Calculated properties

Compound, Symmetry, Case, Functional, Result
Sc5Si3, I4/mcm, -, r2SCAN, volume 19.6 Å³/atom
Nb5Os3K8O24, I4/mmm, -, r2SCAN, volume 12.4 Å³/atom
InCo4Zr, F-43m, "double counting: fixed, bands: pbesol, kelvin: 600", "PBEsol+DMFT at 600 K with a fixed double counting, paramagnetic", "paramagnet's gap by DMFT 0.0 eV; mass enhancement by DMFT 1.70; electronic heat capacity coefficient γ by DMFT, per formula unit 36.7 mJ/(mol K²); paramagnet's largest lasting local moment along one axis by DMFT 0.44 μB; largest instantaneous local moment along one axis by DMFT 1.51 μB"
Rh2Si2Se, P-3m1, -, r²SCAN+rVV10, net magnetic moment 0.00 μB/atom
V2GaO4, C2/c, -, r²SCAN+U, density 5.27 g/cm³; energy above competing phases 20 meV/atom
Fe10CoMg4O20, I41/a, -, HSE06, volume 10.7 Å³/atom
ThCrS3, Pnma, -, r2SCAN, formation energy -1.75 eV/atom
Zn3Ba2Se5, Pca21, -, r2SCAN, volume 28.6 Å³/atom